Calculated properties

optB88-vdW//rev-vdW-DF2 run on C2H4* → CH2CH* + H* on the Al-terminated Ni2Al3(10-11) surface (remark: the same calculation in rev-vdW-DF2 missed its lab check) finished: forward activation barrier from the adsorbed reactant = 1.36 eV, TS energy vs. gas-phase reactant = -0.35 eV
DFT (r2SCAN) run on rearranged amorphous InGaZnO4 with OH, then modified by replacing OH with Cl (6.9 per nm²), recoil ejection of ZnCl from the surface, kick along the outward normal to the group ZnCl as a whole with ligands that it shared with its neighbours, which has 3 Zn-O, 1 Zn-Cl and 2 Cl-Zn bonds to the surface and whose Zn lies 1.70 Å below the highest atom, 1.16 nm² cell at 0 K (remark: a learned potential made the glass) finished: mean zinc-oxygen bond length to the surface before the kick = 1.97 angstrom, r(Zn–Cl) of the bond to the substrate prior to the kick = 2.57 angstrom, mean chlorine-zinc bond length to the surface before the kick = 2.37 angstrom, d(Zn-Cl) within the group, prior to the kick = 2.53 angstrom, total QTAIM charge of the group prior to recoil = 0.72 e, pre-recoil Bader charge QB of the Zn that receives the kick = 1.30 e
RPBE on r2SCAN geometries run on molybdenum disilicide (MoSi2) [I4/mmm], vanadium interstitial migration (remark: not checked against measurements; may not be converged with the cell's size) finished: transition-state solution energy of V, highest saddle, vs. elemental bulk V = 6.40 eV
hybrid DFT (HSE06) run on hafnium oxide (HfO2) [Pca21], substitutional lutetium on the hafnium site, charge +1, spin 1, about C1 symmetry, nucleus: O with 2 Hf at 2.12 to 2.16 Å, 1 Lu at 2.35 Å and 1 O at 2.36 Å, with the most spin (remark: a lower, rearranged state exists; the electron may be partly the host's own) finished: integrated p spin density inside the atomic PAW sphere = 0.534 electrons
rev-vdW-DF2 run on O2 on Ir(111) with 1.9 hfac nm⁻² preadsorbed, 1.61 nm² cell, hfac: hexafluoroacetylacetonate finished: net atoms-in-molecules (AIM) charge of the adsorbate = -0.74 e, ΔΦ (after minus before adsorption) = 0.03 eV, highest adsorbate normal-mode frequency (harmonic approximation) = 635 1/cm
hybrid DFT (HSE06) run on diamond cubic Si [Fd-3m], B on Si's site next to Pt on Si's site, in its lowest form at each charge finished: ΔE^f (q = 0, hydrostatic, ΔV/V0 = -1.5%) = -193 meV, ΔE^f (q = 0, hydrostatic, ΔV/V0 = +1.5%) = 185 meV, E_f(ε) − E_f(0) for charge state q = 0, biaxial strain ε = -2% in the (001) plane, most favorable orientation = -414 meV, E_f(ε) − E_f(0) for charge state q = 0, biaxial strain ε = +2% in the (001) plane, most favorable orientation = 250 meV, change in defect formation energy at -1% strain under uniaxial stress along [110] for charge state 0, most favorable orientation = -105 meV, change in defect formation energy at +1% strain under uniaxial stress along [110] for charge state 0, most favorable orientation = 36 meV
DFT (PBEsol) run on wurtzite GaN co-doped with Zn (25% of cation sites) and Ge (25% of cation sites), stress-free, one quasi-random Ga24Zn12Ge12N48 cell (remark: not checked against measurements) finished: κ⊥ (static, perpendicular to c, fixed strain) = 11.29, κ33 (static, fixed strain) = 12.26
r2SCAN on r2SCAN+rVV10 geometries run on bare TiN(100), adsorbed product of the step NH3 → NH2* + H* (NH3 dissociates at a bond to H), coverage 0.86 per nm² (remark: the program warned about the relaxation's electronic state; the product may have lower forms) finished: work function after adsorption = 3.23 eV
r2SCAN+rVV10//rev-vdW-DF2 run on Ti(CH3)Cl3 + SiH3 → Ti(CH3)Cl2 + SiH3Cl reaction with all species adsorbed on Si/Ti-terminated Ti5Si3(0001) (remark: the same calculation in rev-vdW-DF2 missed its lab check; run without spin, with rev-vdW-DF2's change with spin added; the program warned about an electronic state; a lower minimum lies just before the saddle; no saddle was found on the path) finished: energy barrier of the proposed pathway from the isolated adsorbed reactants = 1.18 eV
r2SCAN on r2SCAN+rVV10 geometries run on clean monoclinic ZrO2(-111) surface, surface Zr atom (bonded to 6 O, and to C of the adsorbate; 0.9 Å below the adsorbate-free surface's top heavy atom) beside intact adsorbed ZnEt2, coverage 0.75 per nm² finished: ground-state Bader charge of Zr = 2.62 e, atoms-in-molecules (AIM) charge on Zr with the core vacancy present and its charge counted = 2.63 e
r2SCAN+rVV10 run on amorphous ZnSnO3 network, reaction Zn-O + H2 → Zn-H + H-O of one molecule with one Zn-O bond, at one 2.07 Å bond picked as typical, with the attacked Zn bonded to 4 O, and the leaving O to 3 Zn and 1 Sn at angles of 80°, 109° and 125° to the bond, at the transition state (remark: a learned potential made the glass; other bonds change too; reducing the cations instead may be far more favourable; a higher saddle may lie on the way) finished: net Bader charge of the zinc atom under attack = 1.29 e, net Bader charge on the departing O = -1.21 e, partial charge (Bader) on the attacking H of the molecule = -0.29 e, Bader charge of the transferred hydrogen = 0.34 e
LAK on r2SCAN geometries run on amorphous In-Ga-Zn oxide (In:Ga:Zn = 1:3:6), O atom (bonded to 2 Ga and 1 Zn; 2.72 Å from the defect) at an O vacancy holding one H (charge -1; as H on metal; the missing O was bonded to 1 Ga and 2 Zn; nearest metals Ga at 1.8 Å, Zn at 1.9 Å, Zn at 2.5 Å, Ga at 2.9 Å and Zn at 3.4 Å) (remark: such values missed their lab check; a learned potential made the glass; it may ionize in a larger cell; metals trap two of the electrons, and in HSE06 such forms are almost never as stable as charge +1) finished: C_Q (e²qQ/h) of ¹⁷O = 3.86 MHz